Calculated properties

1. hexagonal AlBP2 [P-6m2]: DFT-LDA formation energy 0.1 eV per atom
2. Li2TaSbO6 [R3]: vdW-DF-cx formation energy -2.2 eV per atom